Computed values

compound, space group, system, method, remark, energy of formation [eV per atom], experiment
CsO6Ru2, Fd-3m, -, WC, doubtful: it includes the strain energy of another functional's geometry, -1.17, -
L10 MnPd, -, -, DFT-PBEsol, not the ground state; doubtful: it includes the strain energy of another functional's geometry, -0.04, -
SiC, P63mc, started as P63mc (form 1), PET-MAD-S 1.6 (machine-learned potential), -, -0.34, "SiC (cubic, beta, F-43m): formation enthalpy = -65.3 kJ/mol, or -0.338 eV/atom (298.15 K)"
ScNbO4 (scandium niobate), P-4m2, -, DFT-PBEsol, -, -3.04, -